DFT results

We ran hybrid DFT (HSE06) on Mo2GeSi3 [P4mm] and found that its density of states within about 0.4 eV of the Fermi level is 0.063 states/eV per atom. When Ti2CoPd [Cmmm] is calculated with EAM (force field), the elastic constant C44 is 79.32 GPa, the Poisson's ratio (Hill average) is 0.376, the longitudinal speed of sound in a polycrystal is 5.120 km/s, the transverse speed of sound in a polycrystal is 2.281 km/s and the elastic Debye temperature is 308.1 K. When ZnVO3 [Cmcm] is calculated with DFT (PBEsol), the shear modulus (Hill average) is 27.93 GPa, the Young's modulus (Hill average) is 78.22 GPa, the largest spin moment on one atom is 0.755 μB, the Poisson's ratio (Hill average) is 0.400, the longitudinal speed of sound in a polycrystal is 6.516 km/s and the transverse speed of sound in a polycrystal is 2.660 km/s. We ran r2SCAN+SOC on a neutral vacancy on the Te sublattice (VTe) (next to 1 Cd and 5 Sn) in CdSn4Te5 [I4/mmm] (calculated in a cell of 50 atoms) and found that its density of states within about 0.4 eV of the Fermi level is 0.181 states/eV per atom. When NiCu3 [R-3m] is calculated with SevenNet-l3i5 (machine-learned potential), the bulk modulus is 152 GPa. We ran TM on FeCoAs4 [P2/m] and found that its spin polarisation near the Fermi level is 5.57 % and its largest spin moment on one atom is 0.495 μB. When a neutral vacancy on the Si sublattice (v_Si) (site 1 of 3) in VRu4Si3 [P4/mmm] (calculated in a cell of 32 atoms) is calculated with DFT (r2SCAN), the mean outward shift of the defect site's first shell of neighbours is 0.032 Å and the largest shift of a host atom is 0.080 Å. We ran rVV10 on a neutral vacancy on the S sublattice (v_S) (site 6 of 7) in Mo2V2S7Se [P3m1] (36-atom supercell, referenced to the pure elements) and found that its formation energy is 3.06 eV. When a neutral Ti vacancy in CdTiO3 [Pmc21] (40-atom cell, from the pure elements) is calculated with DFT (PBEsol), the formation energy is 15.17 eV. When a (100) slab of IrB (about 8 Å thick, with rhodium in place of the outermost iridium) is calculated with TM, the density of states within about 0.2 eV of the Fermi level is 0.550 states/eV per atom. When a Cr-for-Co substitution (CrCo) in Cu2CoSiO5 [C2/m] (on 1 of 4 sublattice sites) is calculated with DFT (r2SCAN), the net spin moment of the cell is 19 μB and the largest spin moment on one atom is 2.652 μB. When a neutral vacancy on the Ga sublattice (VGa) in InGa2Al2N5 [Imm2] (calculated in a cell of 30 atoms) is calculated with hybrid DFT (HSE06), the theoretical widest gap near the Fermi level is 0.959 eV, the theoretical gap between filled and empty levels is 0.959 eV, the net spin moment of the cell is 3 μB and the largest spin moment on one atom is 0.614 μB. When a neutral Mo-on-Se antisite (MoSe) (next to 2 Mo and 1 W) in a sheet of WMo2Se6 (calculated in a cell of 27 atoms) is calculated with LAK, the net spin moment of the cell is 2 μB and the largest spin moment on one atom is 1.929 μB. We ran DFT (r2SCAN) on a (110) slab of MgGeN2 [I-42d] (t_film = 6.6 Å) and found that its surface energy is 1.93 J/m2. We ran HSE12 on a (100) slab of CaPt2AlSi [P4/nmm] (t_film = 12.4 Å) and found that its work function is 3.94 eV. When a Ge-for-Ga substitution (GeGa) (9-fold site) in CaCo2Ga3 [Cmcm] (on 1 of 12 sublattice sites) is calculated with DFT (r2SCAN), the lattice constant a is 9.730 Å, the lattice constant b is 7.587 Å, the lattice constant c is 5.211 Å, the mean distance from the doped site to its 9 nearest neighbours is 2.570 Å and the change in volume per atom is 0.007 %. When a P-for-S substitution (PS) in HfTiS2Se2 [C2/m] (on 1 of 12 sublattice sites) is calculated with optB88-vdW, the theoretical gap between filled and empty levels is 0.000 eV. When Ag3Al7 [C2/m] is calculated with DFT (PBEsol), the bulk modulus is 95 GPa. We ran DFT (LDA) on PbMnBr4 [P2/m] and found that its largest spin moment on one atom is 4.336 μB. We ran hybrid DFT (HSE06) on a Co-for-Cu substitution (CoCu) in 2H-YCuO2 [P6_3/mmc] (on 1 of 8 sublattice sites) and found that its lattice constant a is 3.527 Å, its lattice constant c is 11.38 Å, its mean distance from the doped site to its 2 nearest neighbours is 1.797 Å and its change in volume per atom is 0.075 %. When a neutral H interstitial (H_i) in Sc3RhPd2Ga3 [P-62m] (27-atom supercell, referenced to the pure elements) is calculated with SG4 (remark: doubtful: it includes the strain energy of another functional's geometry), the formation energy is -0.11 eV. We ran r2SCAN-L on Pt substituting for Si (12-fold site) in C49 TiSi2 [Cmcm] (1 in 20) (remark: doubtful: it includes the strain energy of another functional's geometry) and found that its substitution energy is -0.13 eV. In experiments on bulk Ni (phase not stated), the band gap is 0 eV (a metal, no gap). We ran DFT (PBEsol) on a (10-11) slab of hcp Ni [P6_3/mmc] (t_film = 3.7 Å) and found that its theoretical band gap is 0.00 eV. When a neutral vacancy on the Mo sublattice (VMo) in Ta3NbMo2 [P4/mmm] (24-atom supercell, referenced to the pure elements) is calculated with r2SCAN+SOC (remark: doubtful: it includes the strain energy of another functional's geometry), the formation energy is 3.39 eV. When LiCuAlGaSe4 [I-4] is calculated with DFT (PBEsol), the theoretical band gap is 0.86 eV. When a neutral F interstitial (F_i) in Rb2NiF5 [P4/mmm] (calculated in a cell of 32 atoms) is calculated with DFT (r2SCAN), the largest shift of a host atom is 0.224 Å. When the (11-20) surface of TlNiGaF6 [P312] (10.4 Å film) is calculated with hybrid DFT (HSE06), the ionization energy is 8.35 eV. When the (11-20) surface of FeCo6Pd [P3m1] (3.8 Å film) is calculated with HSE12 (remark: doubtful: the run may have ended in a false, metastable or unconverged electronic or spin state), the density of states within about 0.2 eV of the Fermi level is 0.114 states/eV per atom and the spin polarisation near the Fermi level is 38.64 %. When a Br-for-Cl substitution (BrCl) in Cs2LiRhCl6 [P-3m1] (on 1 of 18 sublattice sites) is calculated with sX-LDA, the theoretical widest gap near the Fermi level is 3.493 eV and the theoretical gap between filled and empty levels is 3.493 eV. We ran DFT (PBEsol) on Ti4Rh4AsP3 [P-43m] (remark: doubtful) and found that its static dielectric constant is 25.3. When a neutral vacancy on the Se sublattice (VSe) (site 1 of 5) in Zn8SSe7 [P1] (32-atom supercell, referenced to the pure elements) is calculated with DFT (r2SCAN), the formation energy is 3.87 eV. We ran DFT (PBEsol) on a neutral Sc-on-Zn antisite (ScZn) in ScAg2Zn [P4mm] (32-atom supercell, referenced to the pure elements) and found that its formation energy is 0.35 eV.